At the SevenNet-0 (machine-learned potential) level, K2Na3Ag3Se4 (Cm) (remark: doubtful: the cell and its end members may not have kept one structure) shows a formation energy referenced to the C2/m phases of KAg3Se2 and KNa3Se2 of -41.36 meV/atom.
At the PBE level, KNaAg2Se2 (Cm) (remark: doubtful: the cell and its end members may not have kept one structure) shows a formation energy referenced to the C2/m phases of KAg3Se2 and KNa3Se2 of -10.00 meV/atom.
According to SevenNet-0 (machine-learned potential), K2Na5AgSe4 (Cm) (remark: doubtful: the cell and its end members may not have kept one structure) has a formation energy referenced to the C2/m phases of KAg3Se2 and KNa3Se2 of -35.09 meV/atom.